Computed values

* 4H-SiC in P63mc, Be on Si's site next to Ge on Si's site, 4H polytype, charge -1, spin 1/2, on the hexagonal site of Si and the hexagonal site of Si, about C1 symmetry, nucleus: C with 1 Be at 1.83 Å, 2 Si at 1.84 Å and 1 Ge at 1.94 Å, 3.11 Å from the atom with the most spin: DD-PBE0 on HSE06 geometries A_iso(¹³C) 20.9 MHz, dipolar ¹³C hyperfine coupling constant T (A∥ = a_iso + 2T) 9.14 MHz, local spin population from Voronoi analysis 0.087 electrons
* cubic diamond (carbon), pair made of a carbon self-interstitial and a substitutional silicon impurity, charge +1, spin 1/2, about Cs symmetry, nucleus: C with 4 C at 1.36 to 1.54 Å, 2.31 Å from the atom with the most spin: hybrid DFT (HSE06) A_iso(¹³C) 34.8 MHz, dipolar ¹³C hyperfine coupling constant T (A∥ = a_iso + 2T) 3.35 MHz, local spin population from Voronoi analysis 0.021 electrons, s-projected spin magnetization within the atom's PAW sphere 0.005 electrons, net p-electron spin within the atom's projector augmented-wave sphere 0.014 electrons